Calculated properties

* NaIrIO6 (P312), 193Ir Mössbauer spectrum: DFT-r2SCAN quadrupole splitting (Ir) -4.08 mm/s, field gradient Vzz (Ir) -26.0 ×10²¹ V/m², field gradient's asymmetry (Ir) 0.31
* rhombohedral platinum(IV) sulfide (PtS₂) (R3̄m, no. 166), V(Pt) center: DFT-HSE06 (remark: further charges may be stable) transition level above valence band (+1/0) 0.44 eV, transition level below conduction band (+1/0) 1.63 eV, transition level above valence band (0/-1) 1.65 eV, transition level below conduction band (0/-1) 0.42 eV, transition level above valence band (-1/-2) 1.83 eV, transition level below conduction band (-1/-2) 0.24 eV
* hexagonal manganese mononitride (MnN) (P6₃/mmc, no. 194): DFT-r2SCAN states at the Fermi level per eV per atom of its element (Mn 3d) 0.31, states at the Fermi level per eV per atom of its element (N 2p) 0.17
* MnCuAl (P4/nmm): r²SCAN + SOC orbital moments (spins along c, Mn) 0.016 μB, orbital moments (spins along a, Mn) 0.011 μB
* monoclinic silver zinc indium sulfide Ag₂ZnIn₂S₅ (Cm, no. 8): HSE06 + SOC undoped carriers of each sign (600 K) 1.6e+14 per cm³
* orthorhombic Zr₂At₃Cl₃ (Amm2, no. 38): r²SCAN shifted to the HSE06 gap + SOC direct absorption at 589 nm 15 per μm
* monoclinic Ba-Ir-Pt-Au compound Ba₈IrPtAu₂ (P2/m, no. 10), 193Ir Mössbauer spectrum: DFT-r2SCAN quadrupole splitting (Ir) -0.91 mm/s, field gradient Vzz (Ir) -5.87 ×10²¹ V/m², field gradient's asymmetry (Ir) 0.05
* orthorhombic calcium ferrite (CaFe₂O₄) (Cmcm, no. 63): DFT-r2SCAN mean field temperature 539 K, Curie Weiss temperature -506 K, magnon bandwidth 62 meV, fastest magnon speed 21 km/s, slowest magnon speed 5.4 km/s; vs measured: CaFe2O4 (Pnma): Curie-Weiss temperature = -580 K
* double perovskite Ba₂YSbO₆ (Fm3̄m, no. 225), V(Y) center, in the growth that favours it most: r²SCAN with HSE06 band edges formation energy with Fermi level at valence band top (charge +2) 2.51 eV
* tetragonal Zr-Co-Pd compound Zr₂Co₂Pd (P4/mbm, no. 127): r²SCAN + SOC magnetic anisotropy constant -0.25 MJ/m³, magnetic anisotropy energy -0.061 meV per magnetic atom
* a-Zr₂Al₂O₇, Agᵢ center, mean over sites: DFT-HSE06 (remark: this method missed its lab check; a learned potential made the glass) vertical level above valence band (charge +3 to +2) 3.25 eV, vertical level below conduction band (charge +3 to +2) 2.04 eV, vertical level above valence band (charge +2 to +1) 1.99 eV, vertical level below conduction band (charge +2 to +1) 3.28 eV, vertical level above valence band (charge 0 to +1) 2.74 eV, vertical level below conduction band (charge 0 to +1) 2.59 eV
* Ca4Al6O12S (I-43m), at 600 K: DFT-r2SCAN heat capacity weighted anharmonic linewidth percent of frequency 4.6